DFT results

| Compound | Symmetry | Case | Functional | Calculated VBM–CBM gap [eV] |
|---|---|---|---|---|
| NbHf<sub>2</sub>Se<sub>2</sub>Te<sub>4</sub> | P3m1 | uniaxially strained by +1.5% along [11-20], zero transverse strain | r2SCAN+D3(BJ) | 0.00 |
| Hf<sub>3</sub>Si<sub>2</sub> (hafnium silicide) | P4/mbm | -2% equibiaxial strain in (110) | HSE03 | 0.00 |
| Sc2O2BrI | P4mm | - | rev-vdW-DF2 | 2.03 |
| InBiO2 | C2/m | - | DFT (r2SCAN) | 0.00 |